{"formula": "Mo2AuC", "sg": "R-3m", "xc": "PBEsol", "elastic Debye temperature θ_D [K]": 395.2}
{"formula": "Mg3Hg2ZnS6", "sg": "P3m1", "xc": "PBEsol", "elastic Debye temperature θ_D [K]": 239.5}
{"formula": "monoclinic GaIn2AsPSb", "sg": "Cm", "xc": "PBEsol", "elastic Debye temperature θ_D [K]": 258.6}
{"formula": "tetragonal In2ZnSc", "sg": "P4/mmm", "xc": "PBEsol", "elastic Debye temperature θ_D [K]": 314.5}
{"formula": "monoclinic ZnCd5Te4Se2", "sg": "Cm", "xc": "PBEsol", "elastic Debye temperature θ_D [K]": 172.9}
{"formula": "monoclinic Sc2Ge2Se7", "sg": "C2/m", "xc": "PBEsol", "elastic Debye temperature θ_D [K]": 223.4}
{"formula": "orthorhombic Al2NiLa", "sg": "Cmcm", "xc": "PBEsol", "elastic Debye temperature θ_D [K]": 347.9}
{"formula": "tetragonal Ca2MgNBi", "sg": "P4/mmm", "xc": "r2SCAN", "elastic Debye temperature θ_D [K]": 384.1}